Computed values

Task: estimate the r2SCAN+rVV10 result for AgGaS<sub>2</sub>(101) with an AlAs(110) overlayer.
Answer: ideal work of separation 0.795 J/m², closest atomic contact across the interface 2.26 Å and dipole-induced potential shift at the interface 0.247 eV

Task: estimate the r2SCAN+rVV10 result for Rb<sub>2</sub>O(110) with a CaCN<sub>2</sub>(11-20) overlayer, coincidence cell 3.
Answer: ideal work of separation 1.09 J/m², closest atomic contact across the interface 2.13 Å and dipole-induced potential shift at the interface 1.41 eV

Q: What does r2SCAN+rVV10 give for TiP<sub>2</sub>S<sub>6</sub>(100) with an Au(111) overlayer (remark: this method failed a lab check: work of separation)?
A: The ideal work of separation is 0.356 J/m².

Q: What does r2SCAN+rVV10 give for tetragonal PbTiO<sub>3</sub>(100) with a tetragonal BaTiO<sub>3</sub>(100) overlayer?
A: The ideal work of separation is 2.63 J/m², the closest atomic contact across the interface is 1.99 Å and the dipole-induced potential shift at the interface is -3.20 eV.

Q: What does r2SCAN+rVV10 give for GeS(001) with a ScB<sub>12</sub>(110) overlayer (remark: this method failed a lab check: work of separation)?
A: The ideal work of separation is 1.55 J/m².

Task: estimate the r2SCAN+rVV10 result for P41212 TeO2(101) on P4/nmm PrOBr(001).
Answer: ideal work of separation 0.247 J/m², closest atomic contact across the interface 3.24 Å and dipole-induced potential shift at the interface -0.0377 eV

Q: What does r2SCAN+rVV10 give for KLaS<sub>2</sub>(10-14) with a tetragonal PbTiO<sub>3</sub>(210) overlayer?
A: The ideal work of separation is 1.18 J/m², the closest atomic contact across the interface is 2.45 Å and the dipole-induced potential shift at the interface is 0.241 eV.

Q: What does r2SCAN+rVV10 give for NbIr(101) with a PtCoO<sub>2</sub>(0001) overlayer?
A: The ideal work of separation is 6.60 J/m², the closest atomic contact across the interface is 2.69 Å and the contact potential difference Φ(film) − Φ(substrate) is 0.876 eV.

Task: estimate the r2SCAN+rVV10 result for CdP<sub>2</sub>(110) with a ZnGeN<sub>2</sub>(010) overlayer, coincidence cell 3.
Answer: ideal work of separation 1.01 J/m², closest atomic contact across the interface 2.17 Å and dipole-induced potential shift at the interface 1.05 eV

Q: What does r2SCAN+rVV10 give for I4/mmm In(110) on P63/m Ti3Se4(11-20)?
A: The ideal work of separation is 0.723 J/m², the closest atomic contact across the interface is 2.84 Å and the contact potential difference Φ(film) − Φ(substrate) is -0.333 eV.

Task: estimate the r2SCAN+rVV10 result for LaRu<sub>2</sub>(111) with a LaMg<sub>2</sub>(111) overlayer.
Answer: ideal work of separation 2.51 J/m², closest atomic contact across the interface 2.28 Å and contact potential difference Φ(film) − Φ(substrate) 0.307 eV

Q: What does r2SCAN+rVV10 give for GdScO<sub>3</sub>(001) with a Nb(110) overlayer (remark: this method failed a lab check: work of separation)?
A: The ideal work of separation is 2.26 J/m².

Task: estimate the r2SCAN+rVV10 result for cubic HfO<sub>2</sub>(110) with a BaZrO<sub>3</sub>(110) overlayer, coincidence cell 2.
Answer: ideal work of separation 2.46 J/m², closest atomic contact across the interface 1.99 Å and dipole-induced potential shift at the interface -0.0365 eV

Task: estimate the r2SCAN+rVV10 result for Fm-3m CaSe(100) on P42/nmc ZrO2(001).
Answer: ideal work of separation 0.490 J/m², closest atomic contact across the interface 2.54 Å and dipole-induced potential shift at the interface -0.373 eV

Task: estimate the r2SCAN+rVV10 result for Mg<sub>2</sub>Sn(110) with a BeTe(110) overlayer.
Answer: ideal work of separation 0.349 J/m², closest atomic contact across the interface 2.58 Å and dipole-induced potential shift at the interface 0.715 eV

Q: What does r2SCAN+rVV10 give for Ta<sub>4</sub>N<sub>5</sub>(001) with an In(110) overlayer?
A: The ideal work of separation is 1.15 J/m², the closest atomic contact across the interface is 3.02 Å and the contact potential difference Φ(film) − Φ(substrate) is 1.39 eV.

Q: What does r2SCAN+rVV10 give for P63/mmc GaS(0001) on I41/amd CaCrO4(100)?
A: The ideal work of separation is 0.285 J/m², the closest atomic contact across the interface is 2.97 Å and the dipole-induced potential shift at the interface is -0.0642 eV.

Q: What does r2SCAN+rVV10 give for I-42d ZnSnP2(101) on P63/mmc AgCoO2(10-10)?
A: The ideal work of separation is 1.01 J/m², the closest atomic contact across the interface is 1.96 Å and the dipole-induced potential shift at the interface is -0.350 eV.

Q: What does r2SCAN+rVV10 give for Pt<sub>6</sub>Si<sub>5</sub>(001) with a Fe(111) overlayer?
A: The ideal work of separation is 4.11 J/m², the closest atomic contact across the interface is 2.36 Å and the contact potential difference Φ(film) − Φ(substrate) is -1.28 eV.

Q: What does r2SCAN+rVV10 give for tetragonal MoO<sub>2</sub>(100) with an Os(0001) overlayer, coincidence cell 3?
A: The ideal work of separation is 2.46 J/m², the closest atomic contact across the interface is 2.01 Å and the contact potential difference Φ(film) − Φ(substrate) is -0.904 eV.

Q: What does r2SCAN+rVV10 give for Y<sub>2</sub>SiO<sub>5</sub>(11-1) with a TeO<sub>2</sub>(100) overlayer?
A: The ideal work of separation is 1.10 J/m², the closest atomic contact across the interface is 1.95 Å and the dipole-induced potential shift at the interface is 1.13 eV.

Q: What does r2SCAN+rVV10 give for ScNiSb(110) with a BaZnO<sub>2</sub>(10-10) overlayer, coincidence cell 2?
A: The ideal work of separation is 1.91 J/m², the closest atomic contact across the interface is 1.95 Å and the dipole-induced potential shift at the interface is -2.28 eV.

Task: estimate the r2SCAN+rVV10 result for P-6m2 NbN(10-10) on Pm-3m SrMg(110).
Answer: ideal work of separation 1.97 J/m², closest atomic contact across the interface 2.09 Å and contact potential difference Φ(film) − Φ(substrate) 2.72 eV

Q: What does r2SCAN+rVV10 give for I41/a HfGeO4(001) on Fd-3m Ge(111)?
A: The ideal work of separation is 0.566 J/m², the closest atomic contact across the interface is 2.04 Å and the dipole-induced potential shift at the interface is 0.166 eV.

Q: What does r2SCAN+rVV10 give for SrO(100) with a hexagonal La(0001) overlayer (remark: this method failed a lab check: work of separation)?
A: The ideal work of separation is 0.981 J/m².

Q: What does r2SCAN+rVV10 give for GaAs(110) with a LuN(100) overlayer?
A: The ideal work of separation is 0.473 J/m², the closest atomic contact across the interface is 2.99 Å and the dipole-induced potential shift at the interface is -0.397 eV.

Task: estimate the r2SCAN+rVV10 result for MoSe<sub>2</sub>(0001) with an AgInSe<sub>2</sub>(110) overlayer.
Answer: ideal work of separation 0.232 J/m², closest atomic contact across the interface 3.26 Å and dipole-induced potential shift at the interface 0.0300 eV

Q: What does r2SCAN+rVV10 give for Nb(111) with a Rh(111) overlayer?
A: The ideal work of separation is 4.89 J/m², the closest atomic contact across the interface is 2.46 Å and the contact potential difference Φ(film) − Φ(substrate) is 1.30 eV.

Task: estimate the r2SCAN+rVV10 result for Fm-3m CsH(100) on Fm-3m MgO(100).
Answer: ideal work of separation 0.297 J/m², closest atomic contact across the interface 2.23 Å and dipole-induced potential shift at the interface -1.36 eV

Task: estimate the r2SCAN+rVV10 result for CuBSe<sub>2</sub>(101) with a Nb<sub>3</sub>Te<sub>4</sub>(10-10) overlayer (remark: this method failed a lab check: work of separation).
Answer: ideal work of separation 0.976 J/m²

Q: What does r2SCAN+rVV10 give for Cr<sub>5</sub>B<sub>3</sub>(001) with a MnPt(110) overlayer?
A: The ideal work of separation is 5.60 J/m², the closest atomic contact across the interface is 2.47 Å and the contact potential difference Φ(film) − Φ(substrate) is 0.236 eV.

Task: estimate the r2SCAN+rVV10 result for Mg<sub>2</sub>NF(001) with a monoclinic MoO<sub>2</sub>(010) overlayer (remark: this method failed a lab check: work of separation).
Answer: ideal work of separation 1.08 J/m²